DFT results

Calculations on a two-dimensional structure of Bi2 Ge1 I2 (space group R-3m) (2 monolayers) with PBE+D3(BJ) (remark: doubtful) yield a N(E) within ~0.2 eV of E$_{F}$ of 0.032 states/eV per atom. Calculations on LiCuIn4 (space group I422) with PBE yield a N(E) within ~0.2 eV of E$_{F}$ of 0.417 states/eV per atom. With AM05, we obtain for the (100) surface of RuVO4 (space group Cmmm) (13.0 Å film) a N(E) within ~0.2 eV of E$_{F}$ of 0.565 states/eV per atom. Calculations on C2 Si1 W1(11-20) (space group R3m) (4.7 Å thick film) with PBE yield a N(E) within ~0.2 eV of E$_{F}$ of 0.450 states/eV per atom.